{"formula": "GeN8Si4Sn", "sg": "Pm, monoclinic", "xc": "WC", "mean electron effective mass [m_e]": 0.45}